formula	case	functional	remark	result
2-atom Ta cluster on Si(100)-(2×1):H with one H on each dimer atom	lowest-energy configuration found, surface reaction allowed	DFT (PBEsol)	the same calculation in r2SCAN+rVV10 missed its lab check; it reacts with the surface, and a lower structure may well be missing	binding energy per atom against isolated adatoms (positive if bound) 0.75 eV; energy per atom relative to the bulk metal 2.27 eV; binding energy per atom against free atoms (positive if bound) 6.66 eV
2-atom Mo cluster on TiN(111), with a full layer of O in the places of the next N, and H on one O in three	most favorable adsorption geometry found, cluster unreacted with the surface	DFT (PBEsol)	the same calculation in r2SCAN+rVV10 missed its lab check; rests on an intact structure that is metastable against reacting with the surface; an idealized termination	binding energy per atom against isolated adatoms (positive if bound) 0.68 eV; energy to detach one atom as an isolated adatom 1.35 eV
6-atom Sb cluster supported on α-cristobalite SiO2(101) with a single-silanol density of 4.9 nm⁻²	most favorable adsorption geometry found, cluster unreacted with the surface	rev-vdW-DF2	the same calculation in r2SCAN+rVV10 missed its lab check	binding energy per atom against isolated adatoms (positive if bound) 2.28 eV; energy to detach one atom as an isolated adatom 2.72 eV; binding energy per atom against free atoms (positive if bound) 2.47 eV; energy to split into adsorbed clusters of 4 and 2 atoms 1.03 eV; energy to split into adsorbed clusters of 3 and 3 atoms 2.57 eV